DFT results

At the r2SCAN level, orthorhombic Ca$_3$Ga$_2$La [Pmc2$_1$, No. 26] shows an absorption cross section per unit volume of a small sphere in water from 400 to 700 nm of 25 μm²/μm³ and an absorption cross section per unit volume of a small sphere in water from 700 to 1350 nm of 5.5 μm²/μm³.